When ordered MoS0.5Se1.5 [P3m1] (uniaxial [0001] strain of +1.2%) is calculated with PBE+D3(BJ), the V/N is 19.2 Å³ per atom.
When InGaSeTe [P-3m1] is calculated with PBE+D3(BJ), the V/N is 29.4 Å³ per atom.
We ran PBEsol on BaO6SrZr2 [P4/mmm] and found that its ΔE vs. Amm2 order is 1.866 meV/atom.
We ran PBEsol on AsGaInP [Pm] (biaxially strained by -3% in the (100) plane) and found that its longest In–neighbour distance in the first coordination sphere is 2.568 Å and its strain along the (100) plane normal is 1.754 %.
When TlGaS2 [I4/mcm] is calculated with r²SCAN, the V/N is 24.0 Å³ per atom.
We ran SevenNet-0 (machine-learned potential) on Ba2ZrNbO6 [P4/mmm] and found that its frequency of the lowest Γ-point optical mode (negative values denote imaginary frequencies) is 72.65 cm⁻¹.
When Hf3Se8Te2V2 [P3m1] (uniaxial [1-100] strain of -0.75%) is calculated with PBE+D3(BJ), the magnetization M is 0.15 μB per atom.
When a 2D sheet of CrGe2Te6W is calculated with PBE (remark: doubtful), the E_vac − E_F is 4.66 eV.
When MgZnSe2 [P3m1] is calculated with PBEsol (remark: without LO-TO splitting), the highest optical phonon frequency at Γ is 292 cm⁻¹.
When silica [Cc] (at p = 4 GPa) is calculated with PBEsol, the calculated band gap E_g is 5.84 eV. Experiment gives SiO2 (phase not stated) at ambient pressure a band gap of 8.8 eV.
We ran r²SCAN on PtSiTi [F-43m] ((001) biaxial strain, ε_∥ = -2.4%, ε_⊥ = 0) and found that its strain energy per atom is 26.06 meV/atom and its mean in-plane normal stress in the tension-positive convention is -10.69 GPa.
When alpha2-GaTi3 is calculated with PET-MAD-S 1.6+D3(BJ) (machine-learned potential) (remark: without LO-TO splitting), the highest optical phonon frequency at Γ is 294 cm⁻¹.